Simulation summary

Within r2SCAN+D3(BJ)-ATM, Sr2Zn6Ga3 in P-62m (remark: doubtful: it includes the strain energy of another functional's geometry) is found to have an E_form of -0.3 eV per atom.
Within MACE-MPA-0 (machine-learned potential), LaCoGe3 in I4mm is found to have an E_form of -0.6 eV per atom.
Ga6AlInAs7Sb in Cm was studied in r2SCAN, where its E_form equals -0.4 eV per atom.
gamma-TaNO was studied in WC (remark: doubtful: it includes the strain energy of another functional's geometry), where its E_form equals -1.9 eV per atom.
Within PET-OMat-S (machine-learned potential), RhAlIn2 in Pnma is found to have an E_form of -0.3 eV per atom.
Within PBEsol, Mg2STe in I-42d is found to have an E_form of -1.1 eV per atom.
Measurements on YB4 (P4/mbm) find a formation enthalpy of -261.7 kJ/mol (UB4 type, 298 K, reaction calorimetry with Pt). Within HSE06, YB4 in P4/mbm (remark: doubtful: it includes the strain energy of another functional's geometry) is found to have an E_form of -0.6 eV per atom.
Within PBEsol, Ta2NbVO10 in P-4m2 is found to have an E_form of -2.7 eV per atom.
CsMnBr3 in P63/mmc was studied in PBEsol (remark: not the ground state), where its E_form equals -1.3 eV per atom.
AgAuCu2In8 in I4/mmm was studied in optB88-vdW (remark: doubtful: it includes the strain energy of another functional's geometry), where its E_form equals 0.0 eV per atom.
Within AM05, ZnGePAs in I212121 (remark: doubtful: it includes the strain energy of another functional's geometry) is found to have an E_form of -0.2 eV per atom.
Within MS-B86bl, InGaTe2 in P-3m1 (remark: doubtful: it includes the strain energy of another functional's geometry) is found to have an E_form of -0.3 eV per atom.
GaAlBAs3 in Cm was studied in PET-OMAD-S (machine-learned potential), where its E_form equals -0.1 eV per atom.
Within rVV10, an ultrathin sheet of Bi5SbSe2Te7 in Cm (layer count 1) is found to have an E_form of -0.2 eV per atom.
Zr2TaSi2 in P4/mbm was studied in r2SCAN+SOC, where its E_form equals -0.9 eV per atom.
Sc4Cu3AuGa4 in Pm was studied in TM (remark: doubtful: it includes the strain energy of another functional's geometry), where its E_form equals -0.6 eV per atom.
Within r2SCAN+rVV10, Nb10Se3O in Amm2 (remark: doubtful: it includes the strain energy of another functional's geometry) is found to have an E_form of -0.6 eV per atom.
Within r2SCAN+SOC, Mg2LaZn2 in I4/mmm is found to have an E_form of -0.3 eV per atom.
Within vdW-DF-C09, BaSr3Mg2Si4O14 in Cm (remark: doubtful: it includes the strain energy of another functional's geometry) is found to have an E_form of -3.2 eV per atom.
Within PET-OMat-S (machine-learned potential), Sc8Si4Te3Se in R-3m is found to have an E_form of -1.0 eV per atom.
TaMo6 in R-3 was studied in PBEsol, where its E_form equals -0.1 eV per atom.
Within r2SCAN, Y4Ni3PdAs4 in Pmm2 is found to have an E_form of -1.2 eV per atom.
La2STe2 in Cmc21 was studied in r2SCAN, where its E_form equals -2.1 eV per atom.
Fe6AlSi5 in Immm was studied in PBEsol, where its E_form equals -0.6 eV per atom.